Calculated properties

| crystal | system | theory | remark | result |
|---|---|---|---|---|
| α-cristobalite SiO2(101) with 4.9 single silanols per nm² | C atom (in C8H19HfN2; bonded to 2 H, N and C; one of 3 alike) of the adsorbed product of the step O-Hf(NEt2)3* → O-Hf(NEt2)(NEtCHMe)* + HNEt2 (earlier: Hf(NEt2)4 binds at O-H and loses NEt2 as HNEt2), coverage 0.61 per nm² | PBEsol ΔSCF on r²SCAN+rVV10 geometries | not checked against measurements; the product may have lower forms | core-level C 1s binding-energy shift (relative to C bonded to 2 H, N and C in gaseous Hf(NEt2)4) 0.00 eV |
| clean (0001) surface of ruthenium | C atom (bonded to 3 H and O) of intact adsorbed SiMe3(OMe), coverage 0.99 per nm² | PBEsol ΔSCF on r²SCAN+rVV10 geometries | not checked against measurements | core-level C 1s binding-energy shift (relative to C bonded to 3 H and O in gaseous SiMe3(OMe), after adding the adsorbate-free surface's work function) -0.96 eV |